Computed values

[r²SCAN ΔSCF on HSE06 geometries] monoclinic HfO2(001) on amorphous SiO2, Hf atom (bonded to 5 O at 2.07 to 2.31 Å and 1 Hf at 3.16 Å; 1.8 Å from the defect's centre; 1.6 Å into the monoclinic HfO2 from the interface) at an O vacancy (charge -1; spin moment 1 μB; 0.8 Å into the monoclinic HfO2 from the interface) in a stack (remark: atoms' shifts narrowly missed their lab check; one small model of the interface; the mean of any spin-split line; the frozen core made Hf's shifts 21% too large in test molecules): Hf 4f XPS chemical shift from the mean line inside the monoclinic HfO2 layer of the defect-free stack = -1.82 eV